Within PBEsol, the silver-containing Σ = 7 (321)[-111] symmetrical tilt boundary in face-centred cubic Ir (1.21 solute atoms per nm²) (remark: the same calculation in r2SCAN missed its lab check) is found to have a segregation energy from its most stable site in bulk Ir (negative if bound) (most stable site) of -0.40 eV.